{"compound": "Cp(ads) → cyclo[CCHCHCHCH](ads) + H(ads) on the Ir(111) surface", "method": "optB88-vdW//rev-vdW-DF2", "remark": "not checked against measurements", "reaction energy (each species adsorbed separately) [eV]": 0.66}
{"compound": "bulk AlF3", "space_group": "R-3c", "system": "etch reaction AlF3(s) + HBr(g) → AlF2Br(g) + HF(g)", "method": "rev-vdW-DF2//r2SCAN+rVV10", "remark": "only r2SCAN+rVV10 has a lab check's verdict", "overall reaction energy per atom removed [eV]": 3.07}